When C16H14Cl2CuN4S2 [P21/c, #14] is calculated with r2SCAN+rVV10, the electron density of states mass is 12 m_e, the effective density of conduction states at 300 K is 1.1e+21 per cm³, the distance to the next conduction band of its spin is 0.00 eV, the distance to the conduction bottom of the other spin is 1.31 eV, the hole mass is 16 m_e and the hole density of states mass is 4.8 m_e.
When As2Li2O8Th [P21/c, #14] is calculated with r²SCAN, the electron density of states mass is 0.59 m_e, the effective density of conduction states at 300 K is 1.1e+19 per cm³, the distance to the next conduction band is 0.30 eV, the hole mass is 16 m_e, the hole density of states mass is 10 m_e and the effective density of valence states at 300 K is 8.3e+20 per cm³.
We ran r²SCAN on Ag3AmF7 [Cm, #8] and found that its electron density of states mass is 18 m_e, its effective density of conduction states at 300 K is 1.9e+21 per cm³, its distance to the next conduction band of its spin is 0.19 eV, its distance to the conduction bottom of the other spin is 1.91 eV, its hole mass is 8.0 m_e and its hole density of states mass is 6.4 m_e.
When C16H11BrN2O3 [P-1, #2] is calculated with r2SCAN+rVV10, the electron density of states mass is 9.6 m_e, the effective density of conduction states at 300 K is 7.5e+20 per cm³, the distance to the next conduction band is 0.05 eV, the hole mass is 4.0 m_e, the hole density of states mass is 3.7 m_e and the effective density of valence states at 300 K is 1.8e+20 per cm³.
When CaO4Sn2 [Imma, #74] is calculated with r²SCAN, the electron density of states mass is 0.61 m_e, the effective density of conduction states at 300 K is 1.2e+19 per cm³, the distance to the next conduction band is 0.91 eV, the hole mass is 0.88 m_e, the hole density of states mass is 1.5 m_e and the effective density of valence states at 300 K is 4.6e+19 per cm³.
We ran r2SCAN+rVV10 on Br6In5Na [C2/m, #12] and found that its electron density of states mass is 0.58 m_e, its effective density of conduction states at 300 K is 1.1e+19 per cm³, its distance to the next conduction band is 0.86 eV, its hole mass is 0.40 m_e, its hole density of states mass is 0.68 m_e and its effective density of valence states at 300 K is 1.4e+19 per cm³.
We ran r²SCAN on H8La2Mg [Immm, #71] and found that its electron density of states mass is 0.86 m_e, its effective density of conduction states at 300 K is 2e+19 per cm³, its distance to the next conduction band is 1.18 eV, its hole mass is 0.42 m_e, its hole density of states mass is 0.43 m_e and its effective density of valence states at 300 K is 7e+18 per cm³.
We ran r2SCAN+U on F6MgMn [P-31c, #163] and found that its electron density of states mass is 30 m_e, its effective density of conduction states at 300 K is 4.1e+21 per cm³, its distance to the next conduction band of its spin is 0.00 eV, its hole mass is 7.7 m_e, its hole density of states mass is 15 m_e and its effective density of valence states at 300 K is 1.4e+21 per cm³.
We ran r2SCAN+U+rVV10 on Cl9CsMn3Tl2 [R-3m, #166] and found that its electron density of states mass is 1.2 m_e, its effective density of conduction states at 300 K is 3.4e+19 per cm³, its distance to the next conduction band of its spin is 0.04 eV, its hole mass is 6.8 m_e, its hole density of states mass is 12 m_e and its effective density of valence states at 300 K is 1e+21 per cm³.
When Br2Cl4PuTl2 [C2/m, #12] is calculated with r2SCAN+rVV10, the electron density of states mass is 7.8 m_e, the effective density of conduction states at 300 K is 5.4e+20 per cm³, the distance to the next conduction band of its spin is 0.23 eV, the distance to the conduction bottom of the other spin is 1.07 eV, the hole mass is 6.5 m_e and the hole density of states mass is 4.9 m_e.
When C3O3Rb [C2/m, #12] is calculated with r²SCAN, the electron density of states mass is 2.2 m_e, the effective density of conduction states at 300 K is 8.1e+19 per cm³, the distance to the next conduction band is 0.37 eV, the hole mass is 6.4 m_e, the hole density of states mass is 14 m_e and the effective density of valence states at 300 K is 1.3e+21 per cm³.
We ran r2SCAN+rVV10 on UCl3F [C2/m] and found that its electron density of states mass is 10 m_e, its effective density of conduction states at 300 K is 8e+20 per cm³, its distance to the next conduction band of its spin is 0.00 eV, its distance to the conduction bottom of the other spin is 0.85 eV, its hole mass is 18 m_e and its hole density of states mass is 8.8 m_e.
When Cl29Cs11Tl6 [C2/m, #12] is calculated with r2SCAN+rVV10, the electron density of states mass is 0.92 m_e, the effective density of conduction states at 300 K is 2.2e+19 per cm³, the distance to the next conduction band is 0.56 eV, the hole mass is 4.3 m_e, the hole density of states mass is 4.6 m_e and the effective density of valence states at 300 K is 2.5e+20 per cm³.
We ran r2SCAN+U on F6NaTl2W [C2/m, #12] and found that its electron density of states mass is 0.52 m_e, its effective density of conduction states at 300 K is 9.5e+18 per cm³, its distance to the next conduction band of its spin is 1.18 eV, its distance to the conduction bottom of the other spin is 0.15 eV, its hole mass is 12 m_e and its hole density of states mass is 15 m_e.
When BaF7SbZn [P21/c, #14] is calculated with r²SCAN, the electron density of states mass is 6.7 m_e, the effective density of conduction states at 300 K is 4.4e+20 per cm³, the distance to the next conduction band is 0.00 eV, the hole mass is 3.1 m_e, the hole density of states mass is 3.8 m_e and the effective density of valence states at 300 K is 1.8e+20 per cm³.
When Gd2S3-type O3Y2 is calculated with r²SCAN, the electron density of states mass is 0.69 m_e, the effective density of conduction states at 300 K is 1.4e+19 per cm³, the distance to the next conduction band is 0.49 eV, the hole mass is 2.6 m_e, the hole density of states mass is 5.6 m_e and the effective density of valence states at 300 K is 3.4e+20 per cm³.
We ran r2SCAN+U on Tutton salt K2Ni(SeO4)2·6H2O and found that its electron density of states mass is 0.55 m_e, its effective density of conduction states at 300 K is 1e+19 per cm³, its distance to the next conduction band of its spin is 0.50 eV, its distance to the conduction bottom of the other spin is 0.01 eV, its hole mass is 9.0 m_e and its hole density of states mass is 5.8 m_e.
When K2PmSmTe4 [P2/m, #10] is calculated with r2SCAN+rVV10, the electron density of states mass is 1.2 m_e, the effective density of conduction states at 300 K is 3.3e+19 per cm³, the distance to the next conduction band is 0.00 eV, the hole mass is 0.53 m_e, the hole density of states mass is 1.0 m_e and the effective density of valence states at 300 K is 2.5e+19 per cm³.
We ran r2SCAN+rVV10 on C18H18GeSn [P-1, #2] and found that its electron density of states mass is 3.7 m_e, its effective density of conduction states at 300 K is 1.8e+20 per cm³, its distance to the next conduction band is 0.00 eV, its hole mass is 10 m_e, its hole density of states mass is 11 m_e and its effective density of valence states at 300 K is 8.7e+20 per cm³.
We ran r2SCAN+rVV10 on PNF2 [Cmc21] and found that its electron density of states mass is 0.57 m_e, its effective density of conduction states at 300 K is 1.1e+19 per cm³, its distance to the next conduction band is 0.49 eV, its hole mass is 2.8 m_e, its hole density of states mass is 11 m_e and its effective density of valence states at 300 K is 8.8e+20 per cm³.
We ran r²SCAN on Li3TcO4 [Pmmn] and found that its electron density of states mass is 9.6 m_e, its effective density of conduction states at 300 K is 7.4e+20 per cm³, its distance to the next conduction band of its spin is 0.00 eV, its hole mass is 14 m_e, its hole density of states mass is 15 m_e and its effective density of valence states at 300 K is 1.5e+21 per cm³.
When CuF6Te [C2/c, #15] is calculated with r²SCAN, the electron density of states mass is 7.4 m_e, the effective density of conduction states at 300 K is 5e+20 per cm³, the distance to the next conduction band of its spin is 2.95 eV, the hole mass is 2.6 m_e, the hole density of states mass is 4.2 m_e and the effective density of valence states at 300 K is 2.1e+20 per cm³.
We ran r2SCAN+U+rVV10 on Br6CrLiRb2 [P-3m1, #164] and found that its electron density of states mass is 5.8 m_e, its effective density of conduction states at 300 K is 3.5e+20 per cm³, its distance to the next conduction band of its spin is 0.11 eV, its hole mass is 1.4 m_e, its hole density of states mass is 1.3 m_e and its effective density of valence states at 300 K is 3.8e+19 per cm³.
We ran r²SCAN on O2Si [I-42d, #122] and found that its electron density of states mass is 0.55 m_e, its effective density of conduction states at 300 K is 1e+19 per cm³, its distance to the next conduction band is 3.11 eV, its hole mass is 4.3 m_e, its hole density of states mass is 6.6 m_e and its effective density of valence states at 300 K is 4.3e+20 per cm³.
When Ba3MoO9Ti2 [C2/m, #12] is calculated with r2SCAN+U, the electron density of states mass is 1.6 m_e, the effective density of conduction states at 300 K is 5.2e+19 per cm³, the distance to the next conduction band of its spin is 0.49 eV, the hole mass is 2.7 m_e, the hole density of states mass is 4.4 m_e and the effective density of valence states at 300 K is 2.3e+20 per cm³.
We ran r²SCAN on O6SrTeZr [P312, #149] and found that its electron density of states mass is 0.61 m_e, its effective density of conduction states at 300 K is 1.2e+19 per cm³, its distance to the next conduction band is 2.50 eV, its hole mass is 8.6 m_e, its hole density of states mass is 14 m_e and its effective density of valence states at 300 K is 1.3e+21 per cm³.
We ran r²SCAN on nepheline (K0.25Na0.75AlSiO4) and found that its electron density of states mass is 0.49 m_e, its effective density of conduction states at 300 K is 8.6e+18 per cm³, its distance to the next conduction band is 1.75 eV, its hole mass is 9.6 m_e, its hole density of states mass is 16 m_e and its effective density of valence states at 300 K is 1.6e+21 per cm³.
When GdRbSe3Zn [Cmcm, #63] is calculated with r2SCAN+rVV10, the electron density of states mass is 3.3 m_e, the effective density of conduction states at 300 K is 1.5e+20 per cm³, the distance to the next conduction band of its spin is 0.00 eV, the hole mass is 0.73 m_e, the hole density of states mass is 1.3 m_e and the effective density of valence states at 300 K is 3.7e+19 per cm³.
We ran r2SCAN+rVV10 on C10H14N2O6S2 [P21/c, #14] and found that its electron density of states mass is 4.8 m_e, its effective density of conduction states at 300 K is 2.6e+20 per cm³, its distance to the next conduction band is 0.00 eV, its hole mass is 3.4 m_e, its hole density of states mass is 3.9 m_e and its effective density of valence states at 300 K is 1.9e+20 per cm³.
When MoNb2O8 [P1, #1] is calculated with r²SCAN, the electron density of states mass is 1.4 m_e, the effective density of conduction states at 300 K is 4e+19 per cm³, the distance to the next conduction band is 0.24 eV, the hole mass is 2.3 m_e, the hole density of states mass is 3.8 m_e and the effective density of valence states at 300 K is 1.9e+20 per cm³.
We ran r2SCAN+rVV10 on ClFrO2Se [P21/m, #11] and found that its electron density of states mass is 1.9 m_e, its effective density of conduction states at 300 K is 6.5e+19 per cm³, its distance to the next conduction band is 0.02 eV, its hole mass is 1.2 m_e, its hole density of states mass is 5.1 m_e and its effective density of valence states at 300 K is 2.9e+20 per cm³.
When AgO11P3V2 [C2/c, #15] is calculated with r2SCAN+U, the electron density of states mass is 4.1 m_e, the effective density of conduction states at 300 K is 2.1e+20 per cm³, the distance to the next conduction band of its spin is 0.00 eV, the distance to the conduction bottom of the other spin is 1.23 eV, the hole mass is 6.8 m_e and the hole density of states mass is 3.3 m_e.